Formula	Space group	Method	Remark	ΔH$_f$ [eV/atom]
SrCa3Ag6Al2	R3m	PET-MAD-S 1.6 (machine-learned potential)	-	-0.27
Pb$_2$SnSSe$_2$	P$\bar{3}$m1	r2SCAN+rVV10	-	-0.61
intermetallic Ta$_2$Pd	P4/nmm	r2SCAN	-	-0.27
scandium yttrium nitride (Sc$_5$YN$_6$)	P2/m	rMS-RPBEl	doubtful: it includes the strain energy of another functional's geometry	-1.75
intermetallic MnNiIrSn	Pmmm	MS-B86bl	-	-0.24
indium zirconium fluoride (In$_2$ZrF$_6$)	P$\bar{3}$m1	MS2	doubtful: it includes the strain energy of another functional's geometry	-2.69
Sc$_6$Al$_2$NO	Fm$\bar{3}$m	PBEsol	-	-1.36
BSbO$_4$	F$\bar{4}$3m	r2SCAN	-	-1.51